Calculated properties

Task: estimate the RPBE//r2SCAN+rVV10 result for the etch step *HfBr + HBr(g) → *HfBr-Br + H (on 1 O) (HBr splitting its H-Br bond; once the site has reacted with 1 HBr) on uncovered amorphous HfO2 surface (surface area of 1.19 nm² per cell) (remark: not checked against measurements; one patch of a glass that a learned potential made; other bonds change too).
Answer: energy of the same dissociation (from the separated reactants to its lowest product found, which may be bonded otherwise than in the equation) 0.26 eV

Q: What does rev-vdW-DF2 give for the band of the O-H stretch of hydrogen-bonded OH bonded to Si (one mode per cell) at the reacting site after the step O-H* + HfCl4 → O-HfCl3* + HCl on Q³ α-cristobalite SiO2(101) surface (4.9 SiOH nm⁻²) (in-plane cell area of 1.6 nm²) (remark: such values missed their lab check in r2SCAN+rVV10; the product may have lower forms)?
A: The harmonic wavenumber is 3487 cm-1.